Computed values

H2 adsorbed on a full inhibitor layer of 2,2,6,6-tetramethyl-3,5-heptanedione (enol) (bound by Hthd → C11H19O2* + ½ H2; 1.9 per nm²) on clean ruthenium (0001) surface (1.57 nm² surface unit cell) was studied in optB88-vdW//r2SCAN+rVV10 (remark: r2SCAN+rVV10 missed its lab check on layers' densities and losses), where its molecular adsorption energy (negative if bound) equals -0.41 eV.
The reaction O-H* + HfCl4 → O-HfCl3* + HCl at a full inhibitor layer of hexafluoroacetylacetone (enol) (bound by Hhfac + OH* → C5HO2F6* + H2O; 2.5 per nm²), less one molecule per cell, on a-HfO2 (6.7 OH/nm²) (10 Pa gas pressure, 1.19 nm² cell) was studied in transition-state theory on rev-vdW-DF2//r2SCAN+rVV10 (remark: not checked against measurements; one patch of a glass that a learned potential made; the reference layer relaxed to a lower form; with estimated vibrations), where its Arrhenius activation energy of the reaction from the adsorbed state (250 °C) equals 0.59 eV, its log10 of the rate constant of the reaction from the adsorbed state in s⁻¹ (250 °C) equals 7.5, its log10 of the reverse rate constant in s⁻¹ (250 °C) equals 10.4, its Arrhenius activation energy of desorption of the gaseous product (250 °C) equals 0.40 eV, its log10 of the rate constant of desorption of the gaseous product in s⁻¹ (250 °C) equals 10.4 and its log10 of the reaction probability per collision (250 °C) equals -0.3.
The reaction [C4H9S]* + SiH(NMe2)3 → NMe2* + [C4H9S]SiH(NMe2)2 (SiH(NMe2)3 = tris(dimethylamino)silane) at a full inhibitor layer of butanethiol (bound by BuSH → C4H9S* + ½ H2; 6.1 per nm²) on clean tungsten (110) surface (10 Pa gas pressure, 1.48 nm² cell) was studied in transition-state theory on rev-vdW-DF2//r2SCAN+rVV10 (remark: not checked against measurements; from a constrained structure, not a true saddle; the final products' energy is unknown; with estimated vibrations), where its log10 of the net rate per site in s⁻¹, ignoring competing reactions (150 °C) equals -119.2, its log10 of the net rate per site in s⁻¹, ignoring competing reactions (250 °C) equals -97.2 and its log10 of the net rate per site in s⁻¹, ignoring competing reactions (350 °C) equals -82.2.
Within optB88-vdW//r2SCAN+rVV10, the reaction Ru(tmm)(CO)3 → RuC6H6O2* + CO* (Ru(tmm)(CO)3 = tricarbonyl(trimethylenemethane)ruthenium) at a full inhibitor layer of (dimethylamino)trimethylsilane (bound by SiMe3(NMe2) → SiC3H9* + C2H6N*; 1.1 per nm²), less one molecule per cell, on (110) face of molybdenum with a half monolayer of atomic oxygen adsorbed in threefold hollow positions (2×1 periodicity) (1.82 nm² surface unit cell) (remark: not checked against measurements; from a constrained structure, not a true saddle) is found to have a transition-state energy (relative to the separated reactants) of -0.64 eV and a shift of the transition-state energy by the inhibitor (inhibited less uninhibited surface, each at its best site) of -0.23 eV.
The reaction [C6H6N]* + Ru(EtCp)2 → EtCp* + [C6H6N]Ru(EtCp) (Ru(EtCp)2 = bis(ethylcyclopentadienyl)ruthenium) at a full inhibitor layer of aniline (bound by aniline → C6H6N* + ½ H2; 3.9 per nm²) on clean copper (100) surface (1.01 nm² surface unit cell) was studied in rev-vdW-DF2//r2SCAN+rVV10 (remark: not checked against measurements; a surface atom is drawn up, over an unknown barrier), where its reaction energy (from the separated reactants to the separated products) equals 3.09 eV.
The reaction O-H* + SiMe2(C2H4CF3)(NMe2) → O-SiMe2(C2H4CF3)* + HNMe2 (SiMe2(C2H4CF3)(NMe2) = (dimethylamino)dimethyl(3,3,3-trifluoropropyl)silane) on a-Al2O3 (7.2 OH/nm²) (1.11 nm² surface unit cell) was studied in r2SCAN+rVV10 (remark: not checked against measurements; one patch of a glass that a learned potential made; the slab has a lower form), where its reaction energy (from the separated reactants to the adsorbed products) equals -2.10 eV and its desorption energy of the gaseous product equals 0.82 eV.
Within transition-state theory on rev-vdW-DF2//r2SCAN+rVV10, tris(cyclopentadienyl)lanthanum adsorbed on a full inhibitor layer of butanethiol (bound by BuSH → C4H9S* + ½ H2; 5.6 per nm²), less one molecule per cell, on clean TiN(100) (1.78 nm² surface unit cell) (remark: not checked against measurements; the reference layer relaxed to a lower form; with estimated vibrations) is found to have a Arrhenius activation energy of molecular desorption (250 °C) of 0.81 eV, a log10 of the rate constant of molecular desorption in s⁻¹ (150 °C) of 8.3, a log10 of the rate constant of molecular desorption in s⁻¹ (250 °C) of 10.2 and a log10 of the rate constant of molecular desorption in s⁻¹ (350 °C) of 11.4.
Within optB88-vdW//r2SCAN+rVV10, the reaction Mo(C6H6)(C6H6·H)* + H2 → Mo(C6H6·H)(H2)* + C6H6 (with the co-reactant's H-H bond parted) on methylated amorphous SiO2 (a model of SiOCH), with 2.8 Si-CH3 and 1.4 OH per nm², carrying the product of O-H* + Mo(C6H6)2 → O-Mo(C6H6)(C6H6·H)* (1.45 nm² cell) (remark: not checked against measurements; one patch of a glass that a learned potential made; the slab may have a lower form) is found to have a reaction energy (from the separated reactants to the separated products) of 0.67 eV.
Within optB88-vdW//r2SCAN+rVV10, H2 adsorbed on wurtzite CoO(0001) with 5.7 bridging OH per nm² (a model of cobalt's native oxide), carrying the product of MoO2Cl2 → MoO2Cl* + Cl* (1.40 nm² cell) (remark: not checked against measurements; this method nearly closes the oxide's gap) is found to have a molecular adsorption energy (negative if bound) of -0.08 eV.
The reaction [C2H5O]* + MoO2Cl2 → Cl* + [C2H5O]MoO2Cl at a full inhibitor layer of ethanol (bound by EtOH + OH* → C2H5O* + H2O; 3.4 per nm²), less one molecule per cell, on a-MoO3 surface (4.1 OH nm⁻²) representing the native oxide of molybdenum (1.46 nm² surface unit cell) was studied in optB88-vdW//r2SCAN+rVV10 (remark: not checked against measurements; one patch of a glass that a learned potential made), where its reaction energy (from the separated reactants to the separated products) equals 0.27 eV.
The reaction Si-H* + Ru(EtCp)2 → Si-Ru(EtCp)* + EtCpH (Ru(EtCp)2 = bis(ethylcyclopentadienyl)ruthenium) at a full inhibitor layer of butanethiol (bound by BuSH + NH2* → C4H9S* + NH3; 3.4 per nm²), less one molecule per cell, on (2×1)-reconstructed Si(100) with each dimer capped by one NH2 and one H (NH2 groups all on the same side of the row) (1.18 nm² surface unit cell) was studied in HSE06-D3(BJ)//r2SCAN+rVV10 (remark: not checked against measurements), where its reaction energy (from the separated reactants to the adsorbed products) equals 0.14 eV.
Within r2SCAN+rVV10, bis(ethylbenzene)molybdenum adsorbed on amorphous WO3 with an OH density of 4.1 nm⁻², as a model of native W oxide (1.46 nm² surface unit cell) (remark: an electron probably moves on adsorption; one patch of a glass that a learned potential made; the adsorbed molecule is an ion) is found to have a shortest distance from the molecule's H to the surface's O of 2.22 Å and a net Bader charge of the adsorbed molecule of 0.90 e.